Calculated properties

According to PBEsol ΔSCF on r2SCAN+rVV10 geometries, a surface Zn atom (bonded to 5 O; 1.0 Å below the adsorbate-free surface's top heavy atom; one of 2 alike) beside the adsorbed product of the step OH* + aniline → NHPh* + H2O on hydroxylated wurtzite ZnO(0001), with 5.6 bridging OH per nm² (coverage 0.92 per nm²) (remark: the slab has an unscreened polarization field; the slab's own field lowers the top's lines by roughly 0.2 eV against the substrate's; the product may have lower forms) has a core-level Zn 2p3/2 binding-energy shift (relative to the substrate's own line) of 0.00 eV.
According to HSE06 ΔSCF on r2SCAN+rVV10 geometries, a surface Zn atom (bonded to 4 O; 2.5 Å below the adsorbate-free surface's top heavy atom) beside intact adsorbed SiMe2(NMe2)2 on amorphous InGaZnO4 with 6.9 OH per nm² (coverage 0.86 per nm²) (remark: its lab check passed, but had no case like this; one small patch, and a learned potential made the glass; the surface is metastable, as it has a lower form; a bond of the surface opens) has a core-level Zn 2p3/2 binding-energy shift (relative to the substrate's own line) of -0.04 eV.